DFT results

Formula	Space group	Case	Functional	Remark	Result
AgGe4Ir3La2	C222	Ni_Ir (4-fold site), substituted fraction x = 1/9	MACE-MPA-0 (machine-learned potential)	-	substitution energy 0.2 eV
HfScTe4	P2/m	two-dimensional crystal, layer number N = 1	rVV10	-	theoretical band gap 0.0 eV
Rh3Sn4	-	slab model of the (100) surface, ~12 Å thick, outermost Rh replaced by Co	r²SCAN	doubtful	work function 4.2 eV
Al5Cu (1 0 1) surface	P4/mmm	thickness t = 10.9 Å	LDA	doubtful: it includes the strain energy of another functional's geometry	surface energy 1.2 J/m2
AlKO4Si	I-4	Si_i (q = 0), calculated in a cell of 28 atoms	r²SCAN	-	net spin moment of the cell 2 μB; largest spin moment on one atom 0.551 μB
Au8Cu	I4/mmm	-	PBEsol	-	formation energy 0.0 eV/atom
Ni4P2Zr (0 0 1) surface	P4_2/mnm	thickness t = 8.9 Å	r2SCAN+rVV10	doubtful: it includes the strain energy of another functional's geometry	surface energy 2.4 J/m2
BNbO4	F-43m	P_O, substituted fraction x = 1/16	r²SCAN	-	lattice constant a 7.471 Å; mean distance from the doped site to its nearest neighbour 2.070 Å; change in volume per atom -4.909 %
Ag5Ga4Zn2 (1 0 0) surface	C2/m	thickness t = 9.2 Å	LDA	doubtful: it includes the strain energy of another functional's geometry	surface energy 1.4 J/m2
ScInAlN3	C2/c	-	PET-OMat-S (machine-learned potential)	-	bulk modulus 197 GPa
H4HfSe2Zr	Pm	-	HSE06	-	density 7.441 g/cm³; mean distance to the nearest neighbour 2.167 Å; mean distance from Hf to its 6 nearest neighbours 2.086 Å; mean distance from Zr to its 6 nearest neighbours 2.097 Å
Ni2AuSn	I4/mmm	In substituting for Sn, 1 in 8	SG4	-	density of states within about 0.4 eV of the Fermi level 0.552 states/eV per atom